Simulation summary

* ZrTi2Sb3 [P63/mmc]: r²SCAN magnetic moment 0.00 μB/atom
* orthorhombic MgMn2CrSe4 (magnesium manganese chromium selenide) [#23]: PBE magnetic moment 0.00 μB/atom
* tetragonal BaSnF4 (barium tin fluoride) [#123]: r²SCAN magnetic moment 0.00 μB/atom
* hexagonal Mo3Co3Ge2P [#189]: PBE magnetic moment 0.25 μB/atom